formula & symmetry & system & theory & substitution energy [eV] \\
\hline
Cr$_2$Ta$_2$C$_3$ & P$\bar{1}$ & $\mathrm{Zr_{Ta}}$ center, on 1 of 10 sublattice sites & HSE06 & -0.58 \\